Simulation summary

compound & symmetry & method & bulk modulus [GPa] \\
\hline
SrPd4As2 & Cmmm & r2SCAN & 83 \\
monoclinic C2H5N3S2 & P2_1 & r2SCAN+rVV10 & 19 \\
tetragonal TbMn4Si2 & P4_2/mnm & r2SCAN & 82 \\
orthorhombic NbRhGe & Pnma & r2SCAN & 221 \\
hexagonal ErZnIn & P6_3/mmc & r2SCAN & 74 \\
Zr5Ge2Bi2 & Cmce & r2SCAN+rVV10 & 109 \\
tetragonal Hf2W3Re2 & I4/mmm & r2SCAN & 249 \\
orthorhombic ScNiCu & Cmcm & r2SCAN & 126 \\
cubic La2Pd2O7 & Fd-3m & r2SCAN & 178 \\
Y3Zr2N4 & C2/m & r2SCAN & 161 \\
NiNb2O4(SO3)2 & P-1 & r2SCAN+U & 72 \\
rhombohedral Th2Fe17 & R-3m & r2SCAN & 139 \\
rhombohedral SrNi2(AsO4)2 & R-3 & r2SCAN+U & 73 \\
tetragonal LiSc2Pt2 & P4/mbm & r2SCAN & 102 \\
orthorhombic Sc2HfSe4 & Cmmm & r2SCAN+rVV10 & 71 \\
hexagonal BaCu2Al3 & P6/mmm & r2SCAN & 75 \\
orthorhombic La6CoHg2 & Amm2 & r2SCAN & 42 \\
orthorhombic CsNdCdTe3 & Cmcm & r2SCAN & 18 \\
cubic Cs2TlRuF6 & Fm-3m & r2SCAN & 41 \\
monoclinic K3LiIrO4 & C2/c & r2SCAN & 44 \\
tetragonal AuPb3 & I-42m & r2SCAN+rVV10 & 59 \\
trigonal Nb2Ru3Cd & P-3m1 & r2SCAN & 226 \\
orthorhombic AgInSnS4 & Imma & r2SCAN & 71 \\
trigonal CaLa4Si3O13 & P-3 & r2SCAN & 125 \\